First-principles data

We ran DFT-r2SCAN on MgHfPt6 (space group P4/mmm) and found that its mean Mg Bader volume is 5.0 Å^3, its mean Hf Bader volume is 11.1 Å^3 and its mean Pt Bader volume is 18.1 Å^3.